{"compound": "MgLuScIn", "space_group": "F4̄3m", "method": "AM05", "ΔEf [eV per atom]": -0.3}
{"compound": "Mg4HfGe3O12", "space_group": "P-1", "method": "MACE-MPA-0 (machine-learned potential)", "remark": "without LO-TO splitting", "highest Γ-point phonon frequency [cm⁻¹]": 765}